DFT results

[vdW-DF-cx] PtSe (P6₃/mmc, #194) (remark: doubtful: it includes the strain energy of another functional's geometry): total energy with respect to the P42/m structure = 203.7 meV per atom
[SCAN] PdSe (Fm-3m) (remark: doubtful: it includes the strain energy of another functional's geometry): total energy with respect to the P42/m structure = 158.3 meV per atom